Relaxed structures from a DFT study of interstitial H at the perfect screw dislocation in GaAs (F-43m)

They can include metastable forms and reference structures, such as a clean host or a free molecule. Learned potentials proposed many of the starting structures, and made any amorphous part.

The defect in the dipole's cell (As288Ga288H, net moment 1 μB), relaxed in r2SCAN:
577
Lattice="21.2493 -19.6576 2.0034 20.655 19.6576 -2.0062 0 0 16.0337" pbc="T T T"
Ga 30.107 10.233 -0.971
As 13.843 9.345 -0.752
As 27.777 9.462 -0.754
Ga 13.839 6.891 -0.68
As 25.466 6.184 -0.564
Ga 16.156 10.179 -0.598
Ga 23.124 10.262 -0.568
As 16.155 12.634 -0.562
Ga 25.43 13.561 -0.593
As 18.511 6.123 -0.507
Ga 20.82 6.966 -0.489
As 20.811 9.421 -0.53
As 23.115 12.719 -0.506
Ga 18.463 13.476 -0.472
Ga 18.538 3.671 -0.364
As 18.44 15.93 -0.325
Ga 20.739 16.785 -0.294
Ga 40.724 0.401 0.027
Ga 29.939 0.576 -0.006
As 20.661 19.234 -0.029
Ga 5.789 0.484 0.113
As 25.701 -3.656 0.382
Ga 14.122 -2.955 0.38
As 5.688 2.924 0.385
Ga 35.988 3.616 0.439
Ga 28.02 -2.825 0.461
As 33.683 2.746 0.624
Ga 8.004 3.697 0.619
As 11.853 -3.883 0.693
As 8.01 6.162 0.731
As 30.409 -6.938 0.832
Ga 11.811 -6.298 0.773
Ga 31.291 6.952 0.904
As 10.337 9.401 0.978
As 31.291 9.41 0.983
As 9.46 -6.97 1.12
Ga 10.33 6.94 1.06
Ga 32.72 -6.142 1.199
As 28.943 6.25 1.223
Ga 12.67 10.17 1.207
As 32.703 -3.66 1.283
As 12.727 2.783 1.328
Ga 28.929 3.825 1.309
Ga 26.614 10.285 1.289
As 15.019 6.088 1.369
Ga 24.299 7.001 1.447
As 17.326 9.377 1.423
As 24.296 9.456 1.42
As 26.616 12.745 1.363
Ga 14.987 13.444 1.432
Ga 7.041 -2.767 1.528
Ga 15.03 3.631 1.516
As 21.989 6.157 1.523
Ga 17.332 6.921 1.473
Ga 19.638 10.217 1.475
As 19.628 12.671 1.525
Ga 21.936 13.515 1.523
As 4.74 -3.638 1.585
Ga 35.034 -2.928 1.595
As 26.646 2.92 1.582
As 10.712 -0.568 1.659
H 30.281 0.34 1.722
As 19.708 2.851 1.677
Ga 22.008 3.703 1.661
As 21.902 15.968 1.681
Ga 12.945 0.369 1.915
Ga 26.605 0.465 1.89
As 17.499 -0.454 2.019
As 34.928 -0.483 1.968
As 24.344 -0.395 1.98
Ga 2.283 0.44 2.005
Ga 19.79 0.404 1.962
Ga 37.241 0.375 2.031
As 6.959 -0.332 2.095
As 20.007 -16.806 2.295
Ga 22.31 -15.953 2.309
As 22.199 -3.69 2.285
Ga 17.569 -2.905 2.271
Ga 24.501 -2.838 2.321
As 22.285 -13.498 2.445
As 19.924 -6.987 2.441
Ga 22.234 -6.144 2.443
As 15.269 -3.753 2.402
As 37.177 2.818 2.394
Ga 4.534 3.731 2.407
Ga 17.63 -12.74 2.494
Ga 24.596 -12.661 2.517
As 17.622 -10.283 2.543
As 24.595 -10.203 2.546
Ga 19.936 -9.443 2.491
Ga 15.28 -6.206 2.538
As 15.314 -13.578 2.594
As 26.912 -6.903 2.603
As 29.265 -3.621 2.612
Ga 10.612 -2.914 2.612
Ga 26.909 -9.36 2.677
As 9.175 3.012 2.721
Ga 32.506 3.651 2.747
Ga 12.967 -9.478 2.76
As 12.969 -7.028 2.773
Ga 29.246 -6.098 2.78
As 32.477 6.112 2.843
Ga 30.112 10.25 3.039
Ga 9.076 0.608 3.067
As 11.524 6.106 3.133
As 33.926 -7.038 3.195
Ga 8.289 -6.098 3.188
Ga 11.524 3.64 3.227
As 30.133 3.077 3.287
Ga 13.844 6.91 3.332
Ga 27.773 7.025 3.272
As 13.838 9.367 3.26
As 27.78 9.476 3.268
As 8.315 -3.628 3.362
Ga 31.57 -2.93 3.352
Ga 29.931 0.69 3.368
As 25.462 6.195 3.448
Ga 16.156 10.184 3.411
Ga 23.12 10.255 3.441
As 16.152 12.639 3.448
Ga 25.426 13.551 3.408
As 18.503 6.112 3.502
Ga 20.814 6.958 3.518
As 20.808 9.413 3.478
As 23.113 12.71 3.5
Ga 18.461 13.48 3.538
As 36.229 -3.76 3.573
Ga 3.546 -2.832 3.649
As 16.216 2.81 3.582
Ga 18.527 3.657 3.646
Ga 25.472 3.742 3.576
Ga 38.529 -2.908 3.701
As 23.174 2.891 3.686
As 18.435 15.935 3.688
Ga 20.734 16.79 3.72
As 27.815 -0.363 3.921
As 38.473 -0.456 3.966
As 3.388 -0.393 3.991
As 20.948 -0.425 3.99
Ga 16.262 0.371 3.963
Ga 23.22 0.442 3.957
Ga 40.76 0.402 4.011
As 20.649 19.238 4
As 13.935 -0.483 4.067
Ga 5.655 0.44 4.075
Ga 33.921 0.385 4.091
As 23.481 -16.77 4.289
Ga 18.832 -15.996 4.333
As 18.735 -3.728 4.29
Ga 21.033 -2.874 4.259
Ga 18.761 -6.181 4.439
As 25.686 -3.643 4.393
Ga 14.078 -2.927 4.387
As 31.701 -0.595 4.413
As 5.71 2.907 4.395
As 18.804 -13.54 4.476
As 25.762 -13.474 4.527
Ga 21.116 -12.697 4.458
As 21.106 -10.24 4.498
Ga 23.42 -9.401 4.533
As 16.453 -7.021 4.528
As 23.409 -6.943 4.473
Ga 27.998 -2.811 4.474
Ga 35.998 3.637 4.462
Ga 14.151 -12.759 4.644
Ga 16.459 -9.475 4.565
Ga 25.725 -6.105 4.564
Ga 28.076 -12.655 4.697
As 14.146 -10.308 4.714
As 28.077 -10.203 4.703
As 11.744 -3.662 4.678
As 33.689 2.795 4.656
Ga 7.997 3.832 4.679
As 30.415 -6.972 4.847
Ga 11.76 -6.146 4.773
As 7.988 6.253 4.755
Ga 30.405 -9.428 4.932
Ga 31.283 6.948 4.914
As 10.341 9.407 4.99
As 31.288 9.407 4.988
As 9.451 -6.944 5.137
Ga 10.334 6.951 5.067
Ga 32.769 -6.307 5.192
As 28.949 6.205 5.244
Ga 12.672 10.167 5.243
As 32.813 -3.888 5.269
Ga 26.601 10.295 5.3
As 12.72 2.734 5.367
Ga 28.928 3.759 5.37
As 15.013 6.071 5.378
As 17.325 9.373 5.43
As 24.29 9.454 5.431
As 26.599 12.746 5.376
Ga 14.988 13.439 5.45
Ga 7.061 -2.809 5.502
Ga 15.028 3.607 5.535
As 21.983 6.158 5.533
Ga 17.328 6.914 5.483
Ga 24.292 6.999 5.461
Ga 19.638 10.216 5.482
As 19.632 12.672 5.532
Ga 21.943 13.519 5.529
As 4.747 -3.654 5.585
Ga 35.085 -2.96 5.594
As 26.628 2.93 5.591
Ga 9.04 0.556 5.673
As 19.705 2.851 5.684
Ga 22.006 3.706 5.671
As 21.914 15.975 5.685
Ga 19.774 0.402 5.942
Ga 26.667 0.489 5.891
As 17.494 -0.462 5.968
As 35.145 -0.51 5.961
As 6.832 -0.388 6.026
As 24.386 -0.384 5.986
Ga 37.388 0.375 6.03
Ga 12.85 0.329 6.131
Ga 2.285 0.439 6.053
As 20.011 -16.808 6.301
Ga 22.312 -15.959 6.313
As 22.2 -3.685 6.3
Ga 17.559 -2.909 6.267
Ga 24.501 -2.828 6.341
As 15.261 -3.761 6.383
As 37.199 2.81 6.397
Ga 4.531 3.729 6.39
As 22.288 -13.505 6.452
Ga 17.634 -12.733 6.506
Ga 24.598 -12.664 6.526
Ga 19.937 -9.439 6.504
As 19.925 -6.983 6.454
Ga 15.277 -6.214 6.534
Ga 22.236 -6.141 6.456
As 15.319 -13.564 6.615
As 17.624 -10.276 6.557
As 24.589 -10.21 6.553
As 26.899 -6.934 6.606
As 29.226 -3.669 6.596
Ga 12.962 -9.479 6.735
Ga 26.907 -9.391 6.68
As 12.96 -7.025 6.721
As 9.17 2.869 6.653
Ga 29.222 -6.128 6.781
Ga 10.61 -3.014 6.826
Ga 32.435 3.646 6.79
As 32.46 6.109 6.855
As 31.654 -0.611 6.951
Ga 30.106 10.239 7.049
As 10.696 -0.589 7.083
As 11.508 6.101 7.138
Ga 8.268 -6.105 7.21
Ga 31.572 -3.046 7.162
Ga 11.479 3.639 7.204
As 33.926 -7.045 7.253
As 30.113 2.898 7.31
Ga 13.84 6.888 7.34
Ga 27.761 7.04 7.262
As 13.844 9.341 7.271
As 27.772 9.481 7.267
As 8.272 -3.649 7.403
Ga 16.157 10.177 7.421
Ga 25.43 13.561 7.426
As 18.51 6.123 7.513
As 25.46 6.189 7.456
Ga 20.819 6.966 7.531
As 20.81 9.421 7.489
Ga 23.123 10.264 7.452
As 16.155 12.631 7.459
As 23.115 12.72 7.513
Ga 18.464 13.475 7.546
As 36.229 -3.767 7.603
As 16.24 2.816 7.6
Ga 25.473 3.735 7.607
Ga 38.524 -2.912 7.719
Ga 3.562 -2.824 7.652
As 23.169 2.89 7.695
Ga 18.538 3.671 7.656
As 18.441 15.928 7.697
Ga 20.739 16.784 7.725
As 27.75 -0.404 7.939
Ga 33.817 0.319 7.89
Ga 23.204 0.44 7.949
As 38.466 -0.465 8.022
As 3.489 -0.381 8.008
As 20.916 -0.421 7.992
Ga 16.426 0.38 7.969
Ga 40.742 0.401 8.044
As 20.662 19.233 7.994
As 14.186 -0.504 8.055
Ga 5.791 0.484 8.131
Ga 29.942 0.585 8.245
As 23.476 -16.768 8.302
Ga 18.842 -15.99 8.342
As 18.719 -3.722 8.297
Ga 21.019 -2.869 8.266
Ga 18.751 -6.177 8.448
As 25.688 -3.662 8.398
Ga 14.122 -2.954 8.398
As 5.689 2.923 8.403
As 18.81 -13.538 8.484
As 25.764 -13.474 8.54
Ga 21.119 -12.698 8.465
As 21.107 -10.243 8.506
Ga 23.42 -9.405 8.543
As 16.439 -7.015 8.538
As 23.407 -6.951 8.482
Ga 28 -2.824 8.486
Ga 35.977 3.605 8.455
Ga 16.448 -9.472 8.575
Ga 25.721 -6.117 8.57
As 33.667 2.731 8.628
Ga 8.004 3.696 8.637
Ga 14.133 -12.746 8.658
Ga 28.071 -12.635 8.742
As 14.125 -10.283 8.723
As 28.076 -10.187 8.729
As 11.854 -3.881 8.71
As 8.01 6.162 8.75
Ga 11.812 -6.296 8.79
Ga 30.409 -9.42 8.944
As 30.406 -6.96 8.852
Ga 31.286 6.959 8.926
As 10.336 9.4 8.999
As 31.292 9.416 9.001
As 9.46 -6.965 9.138
Ga 10.33 6.94 9.079
Ga 32.726 -6.187 9.198
As 28.939 6.26 9.232
Ga 12.667 10.175 9.229
As 32.728 -3.724 9.263
As 12.726 2.784 9.347
Ga 28.95 3.838 9.308
Ga 26.612 10.289 9.314
As 15.018 6.09 9.391
As 17.325 9.378 9.444
As 24.295 9.459 9.44
As 26.616 12.748 9.384
Ga 14.98 13.451 9.448
Ga 7.041 -2.766 9.546
Ga 15.03 3.633 9.537
As 21.988 6.158 9.543
Ga 17.331 6.923 9.493
Ga 24.298 7.004 9.468
Ga 19.636 10.218 9.494
As 19.625 12.673 9.546
Ga 21.934 13.516 9.542
As 4.74 -3.638 9.604
Ga 35.042 -2.935 9.594
As 26.663 2.905 9.588
As 10.712 -0.567 9.676
As 19.708 2.851 9.697
Ga 22.009 3.703 9.683
As 21.899 15.968 9.701
As 34.916 -0.494 9.934
Ga 12.945 0.37 9.934
Ga 26.605 0.433 9.909
As 17.497 -0.454 10.04
As 24.334 -0.397 9.993
Ga 2.284 0.439 10.025
Ga 19.787 0.404 9.988
Ga 37.23 0.365 10.022
As 6.959 -0.332 10.114
As 20.01 -16.808 10.314
Ga 22.311 -15.953 10.327
As 22.194 -3.693 10.302
Ga 17.569 -2.905 10.291
Ga 24.495 -2.837 10.34
As 15.269 -3.752 10.42
As 37.167 2.807 10.408
Ga 4.534 3.732 10.425
As 22.284 -13.5 10.463
Ga 17.625 -12.746 10.511
Ga 24.595 -12.663 10.534
Ga 19.933 -9.446 10.509
As 19.921 -6.99 10.458
Ga 22.231 -6.146 10.461
As 15.309 -13.587 10.611
As 17.619 -10.287 10.561
As 24.591 -10.206 10.563
As 26.907 -6.912 10.617
Ga 15.28 -6.206 10.556
As 29.263 -3.64 10.6
Ga 10.612 -2.913 10.63
Ga 26.904 -9.365 10.693
As 9.176 3.013 10.739
Ga 12.967 -9.476 10.778
As 12.97 -7.027 10.791
Ga 29.235 -6.101 10.79
Ga 30.058 0.602 10.785
Ga 32.474 3.639 10.766
As 32.478 6.104 10.854
Ga 9.076 0.609 11.085
Ga 30.112 10.249 11.058
As 33.919 -7.034 11.219
Ga 8.289 -6.097 11.208
As 30.131 2.994 11.249
Ga 11.524 3.642 11.246
As 11.523 6.109 11.152
Ga 31.58 -2.903 11.26
Ga 27.779 7.016 11.29
As 13.833 9.378 11.284
As 27.783 9.47 11.287
As 8.316 -3.627 11.381
Ga 13.842 6.918 11.352
Ga 16.152 10.192 11.429
Ga 25.426 13.552 11.429
As 18.503 6.113 11.52
As 25.467 6.19 11.463
Ga 20.814 6.959 11.537
As 20.807 9.414 11.496
Ga 23.12 10.256 11.46
As 16.143 12.648 11.467
As 23.113 12.711 11.519
As 36.216 -3.754 11.593
As 16.217 2.81 11.601
Ga 25.487 3.735 11.573
Ga 18.454 13.486 11.556
Ga 38.517 -2.907 11.716
Ga 3.544 -2.832 11.668
As 23.184 2.889 11.702
Ga 18.527 3.658 11.665
As 18.423 15.94 11.707
Ga 20.724 16.792 11.738
As 27.938 -0.32 11.867
As 38.45 -0.456 11.976
As 3.387 -0.394 12.011
As 20.957 -0.424 12.012
Ga 16.261 0.371 11.984
Ga 23.233 0.44 11.977
Ga 40.742 0.4 12.026
As 20.636 19.24 12.017
As 31.628 -0.621 12.123
As 13.934 -0.483 12.085
Ga 33.85 0.321 12.063
Ga 5.654 0.441 12.094
As 23.481 -16.77 12.307
Ga 18.822 -16.001 12.349
As 18.737 -3.728 12.309
Ga 21.036 -2.873 12.277
As 25.704 -3.635 12.398
Ga 14.078 -2.927 12.405
Ga 28.01 -2.754 12.44
As 5.71 2.909 12.412
As 18.8 -13.544 12.493
As 25.763 -13.472 12.545
Ga 21.113 -12.698 12.476
As 21.105 -10.241 12.515
As 16.453 -7.022 12.545
As 23.413 -6.941 12.489
Ga 18.762 -6.181 12.457
Ga 35.975 3.62 12.478
Ga 16.458 -9.477 12.582
Ga 23.42 -9.399 12.55
Ga 25.73 -6.095 12.576
Ga 14.147 -12.763 12.662
Ga 28.076 -12.651 12.715
As 14.147 -10.311 12.731
As 28.078 -10.199 12.72
As 11.745 -3.662 12.696
As 33.673 2.757 12.655
Ga 7.998 3.835 12.697
Ga 11.76 -6.147 12.791
As 7.989 6.257 12.773
Ga 30.404 -9.413 12.949
As 30.414 -6.958 12.86
Ga 31.288 6.937 12.924
As 10.339 9.418 13.006
As 31.289 9.399 13.004
Ga 10.334 6.96 13.084
As 9.452 -6.945 13.155
Ga 32.762 -6.258 13.21
As 28.964 6.165 13.248
As 32.779 -3.842 13.262
Ga 28.954 3.701 13.338
Ga 12.665 10.194 13.264
Ga 26.604 10.289 13.317
As 12.72 2.734 13.384
As 15.012 6.072 13.394
As 17.324 9.375 13.445
As 24.292 9.45 13.448
As 26.601 12.741 13.394
Ga 7.061 -2.809 13.52
As 21.986 6.157 13.549
Ga 17.327 6.917 13.499
Ga 24.296 6.994 13.474
Ga 19.637 10.218 13.499
As 19.63 12.675 13.547
Ga 14.979 13.453 13.47
Ga 21.941 13.521 13.546
As 4.747 -3.654 13.604
Ga 35.053 -2.943 13.609
As 26.642 2.925 13.596
Ga 15.027 3.608 13.551
Ga 9.04 0.556 13.69
As 19.71 2.85 13.7
Ga 22.011 3.704 13.682
As 21.912 15.976 13.7
Ga 26.736 0.483 13.836
As 17.498 -0.462 13.986
As 35.092 -0.497 13.983
As 6.833 -0.388 14.044
As 24.437 -0.382 13.993
Ga 19.779 0.401 13.961
Ga 37.344 0.363 14.039
Ga 12.848 0.328 14.148
Ga 2.275 0.44 14.07
As 20.005 -16.809 14.316
Ga 22.307 -15.96 14.329
As 22.213 -3.682 14.316
Ga 17.561 -2.909 14.284
Ga 24.518 -2.826 14.346
As 15.262 -3.762 14.4
As 37.19 2.805 14.411
Ga 4.53 3.731 14.406
As 22.287 -13.504 14.468
Ga 17.627 -12.738 14.522
Ga 24.599 -12.661 14.543
Ga 19.937 -9.439 14.52
As 19.929 -6.982 14.471
Ga 22.241 -6.138 14.471
As 15.314 -13.576 14.63
As 17.623 -10.28 14.574
As 24.592 -10.205 14.57
As 26.908 -6.92 14.619
Ga 15.278 -6.215 14.55
As 29.24 -3.631 14.591
Ga 26.911 -9.38 14.695
As 12.96 -7.028 14.738
As 9.17 2.87 14.67
Ga 12.962 -9.482 14.751
Ga 29.229 -6.093 14.789
Ga 10.609 -3.015 14.842
Ga 32.47 3.629 14.789
As 32.463 6.098 14.869
As 31.735 -0.545 14.976
As 10.695 -0.59 15.1
Ga 8.268 -6.107 15.227
Ga 31.572 -2.955 15.176
Ga 11.479 3.641 15.22
As 11.508 6.103 15.152
As 33.911 -7.011 15.276
Ga 27.775 7.014 15.267
As 8.272 -3.65 15.42
As 30.124 2.928 15.35
As 36.208 -3.753 15.621
As 16.241 2.814 15.614
Ga 25.477 3.731 15.606
Ga 38.508 -2.906 15.74
Ga 3.56 -2.823 15.668
As 23.175 2.888 15.708
As 38.441 -0.458 16.039
As 3.486 -0.38 16.022
As 20.936 -0.419 16.004
As 27.753 -0.4 15.972
Ga 33.793 0.319 15.986
Ga 16.425 0.379 15.983
Ga 23.233 0.438 15.951
As 14.185 -0.506 16.071
As 23.474 -16.767 16.318
As 18.725 -3.72 16.313
Ga 21.027 -2.868 16.279
Ga 18.832 -15.993 16.357
As 18.808 -13.539 16.5
Ga 21.118 -12.697 16.481
As 21.109 -10.242 16.522
As 23.413 -6.947 16.499
Ga 18.753 -6.176 16.463
As 25.765 -13.471 16.556
Ga 16.448 -9.472 16.591
Ga 23.422 -9.402 16.559
As 16.441 -7.015 16.554
Ga 25.729 -6.111 16.584
Ga 14.134 -12.749 16.672
As 14.126 -10.285 16.739
As 28.079 -10.178 16.745
Ga 28.073 -12.629 16.758
Ga 30.411 -9.404 16.961
